Calculated properties

According to HSE06, a slab model of the (101̄0) surface of Zr₃Mn₃Ge₂Si (ca. 11 Å thick, in the ordered crystal's own setting) has an electronic DOS in a window of about ±0.2 eV centered on the Fermi energy of 0.280 states/eV per atom, a spin polarisation of the electronic states near the Fermi level of -24.98 % and a largest local spin magnetic moment μ_spin of 3.816 μ_B.

According to LDA, a slab model of the (100) surface of YNi₂Zn₄ (around 10 Å in thickness, indices relative to the ordered structure's axes, outermost Zn exchanged for Ag) has an electronic DOS in a window of about ±0.2 eV centered on the Fermi energy of 0.743 states/eV per atom.

According to HSE06, the (100) surface of Ba₂In₃Bi₂ (C2/m) (5.8 Å thick) has an electronic DOS in a window of about ±0.2 eV centered on the Fermi energy of 0.268 states/eV per atom.

According to r2SCAN, a slab model of the (0001) surface of NbCo₃ (thickness ~14 Å, Cu replacing the outermost Co atoms) has an electronic DOS in a window of about ±0.2 eV centered on the Fermi energy of 0.450 states/eV per atom, a spin polarisation of the electronic states near the Fermi level of -34.32 % and a largest local spin magnetic moment μ_spin of 0.813 μ_B.

According to PBEsol, the (001) surface of BaCuSn₂ (Cmcm) (9.2 Å thick) has an electronic DOS in a window of about ±0.2 eV centered on the Fermi energy of 0.566 states/eV per atom.

According to v2-sregTM, the (110) surface of half-Heusler ErAuSn (4.7 Å thick) has an electronic DOS in a window of about ±0.2 eV centered on the Fermi energy of 1.532 states/eV per atom, a spin polarisation of the electronic states near the Fermi level of -64.42 % and a largest local spin magnetic moment μ_spin of 2.624 μ_B.

At the HSE06 level, the (101) surface of CaRhBi₂ (P4/nmm) (8.2 Å thick) shows an electronic DOS in a window of about ±0.2 eV centered on the Fermi energy of 0.246 states/eV per atom.

At the r²SCAN+rVV10 level, the (110) surface of MnAu2Zn (Fm-3m) (6.6 Å film) shows an electronic DOS in a window of about ±0.2 eV centered on the Fermi energy of 0.359 states/eV per atom, a spin polarisation of the electronic states near the Fermi level of -16.61 % and a largest local spin magnetic moment μ_spin of 4.443 μ_B.

At the PBEsol level, the (010) surface of La₃Ni₄Si₂ (C2/m) (8.0 Å thick) shows an electronic DOS in a window of about ±0.2 eV centered on the Fermi energy of 0.871 states/eV per atom.

At the PBEsol+SOC level, the (001) surface of NiFe (I41/amd) (12.4 Å film) (remark: doubtful) shows an electronic DOS in a window of about ±0.2 eV centered on the Fermi energy of 1.046 states/eV per atom.

According to BEEF-vdW, the (010) surface of ScFeCo₂Sb₂ (Pmn2₁) (8.2 Å thick) has an electronic DOS in a window of about ±0.2 eV centered on the Fermi energy of 0.728 states/eV per atom, a spin polarisation of the electronic states near the Fermi level of 2.75 % and a largest local spin magnetic moment μ_spin of 2.647 μ_B.

At the r2SCAN level, the (110) surface of Ta5Rh (P4/mmm) (6.9 Å film) shows an electronic DOS in a window of about ±0.2 eV centered on the Fermi energy of 1.190 states/eV per atom.